Task: estimate the DFT (r2SCAN) result for W on Si's site near the interface of pseudomorphic Si0.75Ge0.25 on Si(001) (2.0 Å on the Si side of interface 1, site bonded to 4 Si atoms) (remark: one site in one model).
Answer: effective correlation energy U (charge -1) 0.20 eV

Q: What does HISS give for an O vacancy near the SiO2/Si0.75Ge0.25(110) interface, Si0.75Ge0.25 coherently strained to Si (0.3 Å deep in the a-SiO2 layer measured from interface 1, bonded to 2 Si) (remark: one site in one model; includes a wider rearrangement of the stack; the same calculation in HSE06 missed its lab check)?
A: The effective correlation energy U (charge -1) is -1.54 eV.

Q: What does hybrid DFT (HSE06) give for interstitial H near the interface of SiO2 on Si(001) (0.5 Å into the Si from interface 1, bonded to 1 O at charge +1, bonded to 1 Si at charge -1) (remark: one site in one model; its depth differs with its charge; this method missed its lab check)?
A: The effective correlation energy U (charge 0) is 0.18 eV.

Task: estimate the TASK result for C on Si's site near the interface of Al2O3 on 4H-SiC(0001) (0.6 Å into the 4H-SiC from interface 2, the C face, (000-1), of 4H-SiC against Al2O3, at a site bonded to 4 C) (remark: one site in one model; includes a wider rearrangement of the stack; the same calculation in HSE06 missed its lab check).
Answer: effective correlation energy U (charge +1) 0.21 eV and effective correlation energy U (charge 0) -0.98 eV

Task: estimate the hybrid DFT (HSE06) result for an As vacancy near the interface of Al2O3 on As-terminated In0.5Ga0.5As(001) (9.7 Å into the In0.5Ga0.5As from interface 1, the upper As-terminated (001) face of In0.5Ga0.5As against Al2O3, at a site bonded to 2 Ga + 2 In) (remark: one site in one model; not converged with the cell's size; this method missed its lab check).
Answer: effective correlation energy U (charge 0) -0.10 eV and effective correlation energy U (charge -1) 0.48 eV

Task: estimate the HISS result for interstitial hydrogen near the interface between Si3N4 and Si(111) (bonded to 1 Si (charge +1) or 1 Si (charge -1), 2.4 Å into Si from interface 1) (remark: one site in one model; the same calculation in HSE06 missed its lab check).
Answer: effective correlation energy U (charge 0) -0.63 eV

Q: What does DFT (r2SCAN) give for interstitial Zn near the interface in model 2 of a-SiO2 on a-InGaZnO4 (0.7 Å inside a-SiO2 from interface 1, O coordination number 4 (q = +2) and 4 (q = 0)) (remark: one site in one model; includes a wider rearrangement of the stack; not converged with the cell's size; the same calculation in HSE06 missed its lab check)?
A: The effective correlation energy U (charge +1) is -0.58 eV.

Task: estimate the HISS result for interstitial H near the interface of SiO2 on the polar faces of GaN (1.8 Å into the amorphous SiO2 from interface 1, the Ga face, (0001), of GaN against SiO2, bonded to 1 O at charge +1, bonded to 1 Si at charge -1) (remark: one site in one model; includes a wider rearrangement of the stack; the H stays a proton, with its electrons on the stack's own atoms; its depth differs with its charge; the same calculation in HSE06 missed its lab check).
Answer: effective correlation energy U (charge 0) -1.94 eV

Q: What does HISS give for an As vacancy near the interface of pseudomorphic In0.5Al0.5As on In0.5Ga0.5As(001) (8.1 Å into the In0.5Al0.5As from interface 2, at a site bonded to 2 Al + 2 In) (remark: one site in one model; the defect moves or rebonds away from this site; includes a wider rearrangement of the stack; not converged with the cell's size; the same calculation in HSE06 missed its lab check)?
A: The effective correlation energy U (charge -2) is -0.19 eV.

Q: What does HISS give for O_i defect in amorphous In-Ga oxide, cation ratio In:Ga = 1:2 (site whose relaxed q = 0 state is a peroxy group, bonds in Å: first O to Ga 1.95 and In 2.18, second O to In 2.14 and 2.15) (remark: a learned potential made the glass; not checked against measurements, and a related check on crystals missed; a single hole may be bound too weakly; one site in one model; includes a lasting rearrangement of the glass)?
A: The effective correlation energy U is -1.56 eV.

Q: What does HISS give for Al2SiO5/GaN(0001) interface with a nearby nitrogen vacancy (interface 2: N-polar GaN(000-1) against Al2SiO5, site 6.1 Å into GaN with 4 Ga neighbours) (remark: one site in one model; not converged with the cell's size; an unsure charge correction; the same calculation in HSE06 missed its lab check)?
A: The effective correlation energy U (charge +2) is -0.25 eV.

Task: estimate the HISS result for the hydrogen interstitial (H_i) in the vicinity of the bixbyite In2O3(001)–amorphous Al2O3 interface (depth of 0.6 Å in amorphous Al2O3 from interface 2, 1 O neighbor(s) in charge state +1, 2 Al neighbor(s) in charge state -1) (remark: one site in one model; its depth differs with its charge; the same calculation in HSE06 missed its lab check).
Answer: effective correlation energy U (charge 0) -3.68 eV

Q: What does r²SCAN+rVV10 give for the W_Hf substitutional defect near the interface of amorphous HfO2 on 1L WS2 (2.3 Å deep in the a-HfO2 layer measured from interface 1, bonded to 6 O) (remark: one site in one model; not converged with the cell's size; the same calculation in HSE06 missed its lab check)?
A: The effective correlation energy U (charge +1) is 0.26 eV.

Task: estimate the hybrid DFT (HSE06) result for interstitial In near the interface of amorphous HfO2 on amorphous InGaZn4O7 (0.4 Å into the amorphous HfO2 from interface 1, bonded to 4 O at charge +3, bonded to 3 O at charge +1) (remark: one site in one model; includes a wider rearrangement of the stack; the defect moves or rebonds away from this site; not converged with the cell's size; its depth differs with its charge; this method missed its lab check).
Answer: effective correlation energy U (charge +2) -1.41 eV

Task: estimate the hybrid DFT (HSE06) result for interstitial O near the interface of monoclinic HfO2(001) on amorphous SiO2 (6.3 Å into the monoclinic HfO2 from interface 1, bonded to 3 Hf + 1 O at charge +2, bonded to 3 Hf at charge -2) (remark: one site in one model; the defect moves or rebonds away from this site; its depth differs with its charge; this method missed its lab check).
Answer: effective correlation energy U (charge -1) -0.63 eV

Q: What does hybrid DFT (HSE06) give for an N vacancy in the near-interface region of Si3N4 on polar-face GaN (1.4 Å into GaN from interface 1, Ga-face GaN (0001) / Si3N4, 4-fold Ga coordination) (remark: one site in one model; a lower state of another sort isn't counted; this method missed its lab check)?
A: The effective correlation energy U (charge 0) is 0.18 eV.